Computed values

Task: estimate the DFT-PBEsol result for wurtzite AlN with Zn on 16.7% of the cation sites and Hf on 16.7% of the cation sites ((0001) film at -1% biaxial strain, one quasi-random Al32Zn8Hf8N48 cell, single domain) (remark: not checked against measurements).
Answer: e33 1.95 C/m², e31 -0.72 C/m², e15 -0.39 C/m² and effective thin-film piezoelectric coefficient e31,f -1.62 C/m²

Task: estimate the binary-encounter-Bethe (BEB) theory on Hartree-Fock orbitals with an ωB97M-V threshold result for gaseous HfOCl (name: chlorooxohafnium) (remark: not checked against measurements; Hartree-Fock's electronic state may differ from DFT's).
Answer: kiz (Maxwellian, Te = 2 eV) 4.9e-16 m³/s, kiz (Maxwellian, Te = 3 eV) 2.9e-15 m³/s, kiz (Maxwellian, Te = 5 eV) 1.5e-14 m³/s and kiz (Maxwellian, Te = 10 eV) 7e-14 m³/s

Task: estimate the PBEsol ΔSCF on r2SCAN+rVV10 geometries result for a surface Al atom (bonded to 6 Ru and 4 Al, and to I of the adsorbate; level with the adsorbate-free surface's top heavy atom) beside reacted SiH2I2 (split into SiH (on Ru), H (on Ru), I (on Ru) and I (on Al and Ru)) on bare, unpassivated (110) RuAl (surface coverage 1.00 nm⁻²) (remark: its lab check passed, but had no case like this; other products may be lower).
Answer: Al 2p3/2 binding energy shift relative to the substrate peak 0.72 eV

Task: estimate the RPBE result for migration of the rhodium self-interstitial along the Σ3 (112) symmetric grain boundary ([1-10] tilt axis) in CsCl-type RhAl (remark: not checked against measurements).
Answer: segregation energy referenced to the identical defect in bulk RhAl (negative values favor segregation) -2.42 eV

Q: What does HSE06-D3//r2SCAN+rVV10 give for SiH3 adsorbed on α-cristobalite SiO2(101) with 2.4 –OSi(CH3)3 and 2.4 –OH per nm² (molecular adsorption, coverage 0.61 nm⁻²) (remark: not checked against measurements; distant slab atoms move, so it may depend on the cell's size; one of several forms of this termination; at best metastable, as a reacted form is lower in r2SCAN+rVV10)?
A: The adsorption energy E_ads (negative = exothermic) is -0.26 eV.

Task: estimate the ωB97X-D3(BJ) result for gaseous GeO⁺ (doublet, cation of: germanium monoxide).
Answer: Ge–O separation 1.769 Å

Q: What does DFT-HSE06 give for w-AlN:La with La at 33.3% of cation sites (σ = 0, single SQS configuration, Al32La16N48)?
A: The longitudinal bulk acoustic wave velocity along the c axis, open circuit is 7.07 km/s.

Q: What does RPBE//rev-vdW-DF2 give for the elementary step SiH3N(C(CH3)(NCH3))(CH3)* → SiH3* + Me-amd* on NiSi(111) with mixed Ni/Si termination (Me-amd: N,N'-dimethylacetamidinate) (remark: it probably has a faster way to split)?
A: The activation barrier relative to the adsorbed reactant is 0.66 eV and the transition-state energy relative to the gas-phase reactant is 0.23 eV.